Simulation summary

## wolfram (W) [Im3̄m], freestanding 1.35-nm-thick (110)-oriented thin film, 6 atomic layers, 300 K, current along [001]
DFT (r2SCAN) results
remark: not checked against measurements
G_ball/W (ΔEF = -0.2 eV): 20.1 G₀/nm
G_ball/W (ΔEF = -0.1 eV): 19.6 G₀/nm
G_ball/W (ΔEF = +0.1 eV): 19.9 G₀/nm
G_ball/W (ΔEF = +0.2 eV): 22.0 G₀/nm

## titanium disilicide (TiSi₂) [Fddd], freestanding 0.64-nm-thick (001)-oriented thin film, with a the shortest axis and c the longest, 3 atomic layers, with 5.1 F atoms/nm² adsorbed in an ordered layer on the top face, 300 K, current along [1-10]
DFT (r2SCAN) results
remark: not checked against measurements; magnetic here, unlike the bulk, perhaps spuriously; functionals differ widely on its moments
G_ball/W (ΔEF = -0.2 eV): 2.89 G₀/nm
G_ball/W (ΔEF = -0.1 eV): 2.51 G₀/nm
G_ball/W (ΔEF = +0.1 eV): 3.68 G₀/nm
G_ball/W (ΔEF = +0.2 eV): 4.52 G₀/nm